First-principles data

formula; space group; theory; remark; formation energy [eV atom⁻¹]
In2GaP2Sb; I-4m2; r2SCAN meta-GGA; -; -0.28
triclinic AgMnInTe3; P1; r2SCAN+rVV10; doubtful: it includes the strain energy of another functional's geometry; -0.39
orthorhombic Sc2S2Se; Immm; DFT (PBEsol); -; -1.89
BaSrMgMoO6; F-43m; MS0; -; -2.82
Ga4Al3N3Sb4; R3m; PET-OMAD-S (machine-learned potential); -; 0.05
monoclinic In2Ga4Te3SSe2; Cm; MACE-MPA-0+D3(BJ) (machine-learned potential); -; -0.38
KAlTe2; I4/mcm; SG4; -; -0.70
TiAgCu4; F-43m; HSE06 hybrid DFT; -; 0.02
monoclinic KGaSSe; C2/m; SCAN+rVV10; doubtful: it includes the strain energy of another functional's geometry; -0.97
cubic Ca4Po3S; Pm-3m; DFT (PBEsol); -; -1.48
trigonal GeGaAsSe; P3m1; PET-OMAD-S+D3(BJ) (machine-learned potential); -; -0.25
trigonal BaAl2H2; P-3m1; mBEEF; -; -0.43
tetragonal CaZn3In; I4mm; SevenNet-l3i5 (machine-learned potential); -; -0.24
tetragonal MgPb2Zn2Se5; I-4m2; PET-MAD-S 1.6 (machine-learned potential); -; -0.76
trigonal Sc3Ru2Rh; P-3m1; optB88-vdW; doubtful: it includes the strain energy of another functional's geometry; -0.80
Nb2GaP; R-3m; HSE06 hybrid DFT; -; -0.53